Calculated properties

We ran MS1 on CuAgGa2Se4 in I-4 and found that its enthalpy of mixing ΔH_mix from the I-42d end members CuGaSe2 and AgGaSe2 is 9.876 meV atom⁻¹.